First-principles data

| Formula | Symmetry | Method | Remark | Energy of mixing from Mn3Co and Mn3Pt in the Pm-3m structure [meV/atom] |
|---|---|---|---|---|
| Mn9Co2Pt | P-3m1 | PBEsol | doubtful: the cell and its end members may not have kept one structure | 16.56 |
| Mn9CoPt2 | P-3m1 | HSE06 | not the ground state; doubtful: it includes the strain energy of another functional's geometry | 157.9 |